First-principles data

| Formula | Symmetry | Case | Theory | Remark | Surface energy [J/m2] |
|---|---|---|---|---|---|
| monoclinic Y4PdNi (001) | #15 | 7.7 Å thick film | GAM | doubtful: it includes the strain energy of another functional's geometry | 1.17 |
| monoclinic Sr4Sn2Bi5 (100) | #10 | 16.0 Å thick film | HSE06 | doubtful: it includes the strain energy of another functional's geometry | 0.53 |
| CrMn2Ni | Fm-3m | (110) surface, 4.0 Å film | PBEsol | doubtful | 2.37 |
| monoclinic IrSb2 (010) | #14 | 13.1 Å thick film | r2SCAN | - | 1.19 |